When Sr2CoN2 (C2/m) is calculated with r2SCAN shifted to the HSE06 gap, the computed onset above band gap is 0.21 eV, the onset of direct absorption at 10 per μm is 2.33 eV, the direct absorption at 589 nm is 1.2 per μm and the efficiency of an ideal solar cell 0.5 μm thick by direct absorption is 20.4 %.